Simulation summary

Ag3SbF12 (P-1)
functional: HSE06 hybrid DFT
largest unsigned sphere-projected magnetic moment among silver sites: 0.58 Bohr magnetons

InNiAtO6 (P4_2nm)
functional: HSE06 hybrid DFT
largest unsigned sphere-projected magnetic moment among nickel sites: 1.70 Bohr magnetons

Ti3FeBaNa2KSi4O18 (P1)
functional: HSE06 hybrid DFT
largest unsigned sphere-projected magnetic moment among iron sites: 3.94 Bohr magnetons
largest unsigned sphere-projected magnetic moment among oxygen sites: 0.17 Bohr magnetons

Ba2La4CuPtO10 (Cmmm)
functional: HSE06 hybrid DFT
largest unsigned sphere-projected magnetic moment among copper sites: 0.68 Bohr magnetons

Cr2FeKO8 (P-3)
functional: HSE06 hybrid DFT
largest unsigned sphere-projected magnetic moment among iron sites: 4.04 Bohr magnetons

FrCuF5 (Immm)
functional: HSE06 hybrid DFT
largest unsigned sphere-projected magnetic moment among copper sites: 0.57 Bohr magnetons

Fe7Ti5O18 (P1)
functional: HSE06 hybrid DFT
largest unsigned sphere-projected magnetic moment among iron sites: 3.98 Bohr magnetons
largest unsigned sphere-projected magnetic moment among oxygen sites: 0.12 Bohr magnetons

Pd3CuO8 (C2/m)
functional: HSE06 hybrid DFT
largest unsigned sphere-projected magnetic moment among copper sites: 0.43 Bohr magnetons
largest unsigned sphere-projected magnetic moment among oxygen sites: 0.30 Bohr magnetons